{"compound": "Co(0001)", "space_group": "P6/mmm", "system": "8.0 Å slab", "method": "HSE06", "remark": "doubtful: the cells may be in different spin or electronic states, so their differences needn't come from the stated change", "electronic density of states near the Fermi level (within about 0.2 eV) [states/eV per atom]": 0.203, "degree of spin polarisation around EF [%]": -23.21, "largest local spin magnetic moment μ_spin [Bohr magnetons]": 2.305}
{"compound": "Li3NbO4(010)", "space_group": "Pmn2_1", "system": "11.2 Å slab", "method": "HISS", "calculated min. direct gap [eV]": 7.373}
{"compound": "Ga2TeSe", "space_group": "P6_3mc", "system": "2D sheet, layer count 2", "method": "r2SCAN", "remark": "doubtful", "E_vac − E_VBM [eV]": 5.8}
{"compound": "BaNb2O6(010)", "space_group": "C2/m", "system": "7.8 Å slab", "method": "HISS", "electron affinity [eV]": 1.8}
{"compound": "YScCTe(11-20)", "space_group": "P6_3mc", "system": "9.2 Å slab", "method": "r2SCAN", "calculated min. direct gap [eV]": 0.711}
{"compound": "In4PAsSb2", "space_group": "I-42m", "system": "Sn_{In}, 1 out of 16", "method": "HSEsol", "remark": "doubtful", "total magnetic moment per cell [Bohr magnetons]": 1}
{"compound": "Sc12FeAl3", "space_group": "P4/mmm", "system": "Mn substituting for Sc (site 2 of 5), 1 in 24", "method": "r2SCAN", "electronic density of states near the Fermi level (within about 0.4 eV) [states/eV per atom]": 1.001, "largest local spin magnetic moment μ_spin [Bohr magnetons]": 4.180}
{"compound": "Ti2TaB6", "space_group": "P6/mmm", "method": "PBEsol", "electronic density of states near the Fermi level (within about 0.4 eV) [states/eV per atom]": 0.218}
{"compound": "Sn3GeSSe7", "space_group": "P3m1", "method": "HSE06+D3(BJ)", "calculated largest energy gap near the Fermi level [eV]": 0.838, "calculated E_LUMO − E_HOMO [eV]": 0.838}
{"compound": "HfTaGe", "space_group": "I4/mmm", "system": "Zn_{Ge}, 1 out of 10", "method": "HSE06", "energy of substitution [eV]": 2.1}
{"compound": "SrCuIn3", "space_group": "I4mm", "system": "(100) surface, 6.7 Å film", "method": "PBEsol", "surface energy [J m⁻²]": 0.8}
{"compound": "V12Ga2NiPd", "space_group": "Fm-3", "method": "r2SCAN", "cell volume per atom [Å³ per atom]": 13}